Calculated properties

Formula & System & Theory & Remark & Result \\
\hline
gaseous CoCl2(py) & name: dichloro(pyridine)cobalt & ωB97M-V//ωB97X-D3(BJ) & - & Co 3d share of the extra electron's orbital in the relaxed anion 86 %; Co 4s share of the extra electron's orbital in the relaxed anion 8 %; root-mean-square radius of the extra electron's orbital in the relaxed anion 1.1 Å \\
gaseous Co(NO) & name: nitrosylcobalt & ωB97M-V//ωB97X-D3(BJ) & spin-contaminated & Co 3d share of the extra electron's orbital in the relaxed anion 88 %; Co 4s share of the extra electron's orbital in the relaxed anion 6 %; N 2p share of the extra electron's orbital in the relaxed anion 4 %; root-mean-square radius of the extra electron's orbital in the relaxed anion 1.0 Å \\
gaseous CoO(OH) & name: hydroxooxocobalt & ωB97M-V//ωB97X-D3(BJ) & - & Co 3d share of the extra electron's orbital in the relaxed anion 52 %; Co 4s share of the extra electron's orbital in the relaxed anion 39 %; O 2p share of the extra electron's orbital in the relaxed anion 8 %; root-mean-square radius of the extra electron's orbital in the relaxed anion 1.3 Å \\
gaseous CoMe(CO)2 & name: dicarbonyl(methyl)cobalt & ωB97M-V//ωB97X-D3(BJ) & spin-contaminated & Co 3d share of the extra electron's orbital in the relaxed anion 88 %; Co 4s share of the extra electron's orbital in the relaxed anion 10 %; root-mean-square radius of the extra electron's orbital in the relaxed anion 1.0 Å \\
gaseous Co(SiCl3)(CO) & name: carbonyl(trichlorosilyl)cobalt & ωB97M-V//ωB97X-D3(BJ) & - & Co 3d share of the extra electron's orbital in the relaxed anion 68 %; Co 4s share of the extra electron's orbital in the relaxed anion 29 %; root-mean-square radius of the extra electron's orbital in the relaxed anion 1.3 Å \\
gaseous Co(SiCl3)(CO)2 & name: dicarbonyl(trichlorosilyl)cobalt & ωB97M-V//ωB97X-D3(BJ) & - & Co 3d share of the extra electron's orbital in the relaxed anion 42 %; C 2p share of the extra electron's orbital in the relaxed anion 25 %; O 2p share of the extra electron's orbital in the relaxed anion 14 %; Si 3s share of the extra electron's orbital in the relaxed anion 5 %; share of the extra electron's orbital in the relaxed anion that lies outside the free atoms' occupied shells 5 %; root-mean-square radius of the extra electron's orbital in the relaxed anion 1.8 Å \\
gaseous CoCp(CNMe) & name: (cyclopentadienyl)(methyl isocyanide)cobalt & ωB97M-V//ωB97X-D3(BJ) & spin-contaminated & Co 3d share of the extra electron's orbital in the relaxed anion 76 %; Co 4s share of the extra electron's orbital in the relaxed anion 11 %; C 2p share of the extra electron's orbital in the relaxed anion 7 %; root-mean-square radius of the extra electron's orbital in the relaxed anion 1.3 Å \\
gaseous Co(CO)(NO)(PH3) & name: carbonyl(nitrosyl)(phosphine)cobalt & ωB97M-V//ωB97X-D3(BJ) & spin-contaminated & Co 3d share of the extra electron's orbital in the relaxed anion 87 %; Co 4s share of the extra electron's orbital in the relaxed anion 10 %; root-mean-square radius of the extra electron's orbital in the relaxed anion 1.0 Å \\
gaseous CoClBr & name: bromochlorocobalt & ωB97M-V//ωB97X-D3(BJ) & - & Co 3d share of the extra electron's orbital in the relaxed anion 95 %; root-mean-square radius of the extra electron's orbital in the relaxed anion 0.9 Å \\
gaseous CoI(CO)2 & name: dicarbonyliodocobalt & ωB97M-V//ωB97X-D3(BJ) & spin-contaminated & Co 3d share of the extra electron's orbital in the relaxed anion 89 %; Co 4s share of the extra electron's orbital in the relaxed anion 9 %; root-mean-square radius of the extra electron's orbital in the relaxed anion 0.9 Å \\
gaseous CoF2 & name: cobalt difluoride & ωB97M-V//ωB97X-D3(BJ) & - & Co 3d share of the extra electron's orbital in the relaxed anion 51 %; Co 4s share of the extra electron's orbital in the relaxed anion 47 %; root-mean-square radius of the extra electron's orbital in the relaxed anion 1.5 Å \\
gaseous CoHF & name: fluorohydridocobalt & ωB97M-V//ωB97X-D3(BJ) & - & Co 3d share of the extra electron's orbital in the relaxed anion 60 %; Co 4s share of the extra electron's orbital in the relaxed anion 38 %; root-mean-square radius of the extra electron's orbital in the relaxed anion 1.4 Å \\
gaseous Co(C2Me2)(CO)(NO) & name: (2-butyne)(carbonyl)(nitrosyl)cobalt & ωB97M-V//ωB97X-D3(BJ) & spin-contaminated & Co 3d share of the extra electron's orbital in the relaxed anion 47 %; N 2p share of the extra electron's orbital in the relaxed anion 27 %; O 2p share of the extra electron's orbital in the relaxed anion 13 %; C 2p share of the extra electron's orbital in the relaxed anion 6 %; root-mean-square radius of the extra electron's orbital in the relaxed anion 1.6 Å \\